a free-standing (-101) film of 8 cation layers cut from monoclinic (P21/c) HfO2, with 1 NH3 taken up on each face per 35 Å² cell
functional: one-shot HSE06 on r²SCAN+rVV10 orbitals and geometries
remark: this method missed its lab check; sensitive to the arrangement of H; the k-mesh can miss a band edge
ionization energy (IE) from the bulk VBM to the higher of the two faces' vacuum levels: 7.13 eV
ionization energy (IE) from the bulk VBM to the lower of the two faces' vacuum levels: 6.34 eV